Calculated properties

compound & space group & functional & E_ad of H using r²SCAN [eV] & E_ad of S using r²SCAN [eV] & r2SCAN-calculated ΔΔE_ads(H − S) [eV] \\
\hline
D022-Ga₃Ti (112) surface & No. 139 & DFT-r2SCAN & -0.21 & -1.80 & 1.58 \\